Q: What does r²SCAN with semicore states give for an O atom (bonded to 3 In at 2.07 to 2.18 Å) in non-crystalline InGaZnO₄ formed by cooling at 3 kelvin per picosecond (non-defective cell, melt-quench realization 2) (remark: such values missed their lab check; a learned potential made the glass)?
A: The quadrupole coupling C_Q of ¹⁷O is 5.25 MHz.